DFT results

[r2SCAN] Bi3InS6 (space group P21/m), temperature: 300: largest principal value of the r2SCAN BTE lattice thermal conductivity tensor at 300 K = 1.55 W/(m·K), isotope-pure κph at T = 300 K, averaged over directions (BTE, r2SCAN) = 0.92 W/(m·K), Γ_4ph/Γ_total of heat-carrying phonons at 300 K (r2SCAN, BTE) = 10.9 %, Λ at κ_cum/κL = 0.5 (r2SCAN phonon BTE, 300 K) = 11.9 nm, κph,a (300 K, r2SCAN BTE) = 0.74 W/(m·K), r2SCAN lattice thermal conductivity κL in the b direction at 300 K from the phonon Boltzmann equation = 1.55 W/(m·K)
[HSE06] Li2BaMg(PO4)2 (space group P-3, no. 147): calculated VBM–CBM gap = 7.9 eV
[HSE06] Ca3Ta2O8 (space group I4_1/a, no. 88): calculated direct band gap = 5.87 eV
[r2SCAN] Zr9Mo4O3 (space group P63/mmc): average volume per atom = 17 Å³/atom
[r2SCAN+rVV10] Sc4Sb3 (space group I-43d): average volume per atom = 23 Å³/atom
[Boltzmann equation in r2SCAN+rVV10, with In's mass set to 65.4] ZnInAsTe (space group R3m), temperature: 300, mass of: In, mass: 65.4: directionally averaged κL at 300 K from the r2SCAN phonon BTE with one element's mass altered = 11.42 W/(m·K), phonon thermal conductivity κph in the highest-κ direction at 300 K, from the Boltzmann equation with r2SCAN and a modified mass for one element = 11.98 W/(m·K), lattice thermal conductivity along the least conductive direction at 300 K (BTE, r2SCAN, one element's atomic mass modified) = 10.29 W/(m·K), κ_lat anisotropy ratio (max/min) at 300 K from the r2SCAN phonon BTE with mass substitution on a single element = 1.16, κ_lat (avg., isotopically pure, 300 K, r2SCAN-BTE, mass of one element modified) = 11.63 W/(m·K), average frequency-normalised phonon broadening at 300 K from Boltzmann transport in r2SCAN with a modified mass for one element = 1.19 %
[r2SCAN] ZnCo2O4 (space group Fd-3m): shear modulus of elasticity = 92 GPa, elastic modulus = 243 GPa
[r2SCAN] spinel MgSc2Te4: density = 4.67 g cm⁻³, energy relative to competing phases = 4 meV atom⁻¹, crystal binding energy relative to isolated atoms = 4.02 eV atom⁻¹